DFT results

monoclinic CsRbV2O6 (cesium rubidium vanadium oxide) (C2/c)
functional: r2SCAN
electron effective mass along c: 1.8 mₑ
electron m* (∥ b): 5.8 mₑ
effective electron mass in the a direction: 9.5 mₑ

monoclinic K2LaCeO4 (potassium lanthanum cerium oxide) (P2/m)
functional: r²SCAN+U
electron effective mass in a direction tilted 2 degrees from the perpendicular to the ab plane: 0.72 mₑ
electron effective mass at 2° from the a axis: 0.97 mₑ
electron m* (∥ b): 1.0 mₑ